DFT results

Formula & Space group & Theory & Elastic constant C$_{33}$ [GPa] & Elastic constant C$_{44}$ [GPa] & Elastic constant C$_{66}$ [GPa] & expt. \\
\hline
filled skutterudite PrFe$_{4}$P$_{12}$ & - & B3LYP & 300 & 116 & 116 & - \\
cyanospinel K$_{2}$Zn(CN)$_{4}$ & - & r²SCANh & 26.8 & 3.6 & 3.6 & - \\
wolframite InTaO$_{4}$ & P2/c, monoclinic & vdW-DF-cx & 291 & 73.9 & 72.9 & - \\
Ti$_{2}$GaN MAX phase & - & GGA-PBE & 278 & 120 & 111 & - \\
AlB2-type ScB$_{2}$ & P6/mmm, hexagonal & revPBE & 362 & 176 & 218 & - \\
antifluorite Be$_{2}$C & - & rev-vdW-DF2 & 577 & 208 & 208 & - \\
tetragonal CsPb2Br5 & I4/mcm & rev-vdW-DF2 & 19.0 & 10.6 & 17.3 & - \\
SrIn$_{2}$As$_{2}$ & P6$_{3}$/mmc, hexagonal & vdW-DF3-opt2 & 84.9 & 27.5 & 31.1 & - \\
LiCaAlF$_{6}$ (LiCAF) & - & GGA-PBE & 102 & 45.6 & 35.5 & - \\
rock-salt BaO & Fm$\bar{3}$m, cubic & rVV10 & 132 & 34.7 & 34.7 & C44 = 33.68 GPa (rock salt, 298 K) \\
B2 CoAl & Pm-3m & B3LYP & 266 & 128 & 128 & - \\
ZnO & - & GGA-PBE & 200 & 37.1 & 41.2 & C33 = 210.6 GPa (bulk), C44 = 42.5 GPa (hexagonal (6mm), single crystal), C66 = 44.6 GPa (wurtzite) \\